DFT results

Task: estimate the r2SCAN+rVV10 result for the band of the O-H stretch of weakly hydrogen-bonded OH bonded to Si (the lower in wavenumber of 2 such; one mode per cell) at the reacting site before the step O-SiMe3* + SiCl4 → O-SiCl3* + SiMe3Cl (earlier: SiMe3(NMe2) binds at O-H and loses NMe2 as HNMe2) on α-cristobalite SiO2(101) slab bearing 4.9 single silanols (≡Si-OH) per square nanometer of surface (1.6 nm² cell) (remark: such values missed their lab check in r2SCAN+rVV10).
Answer: ω_harm 3696 cm-1 and ν̃_harm with H replaced by ²H 2692 cm-1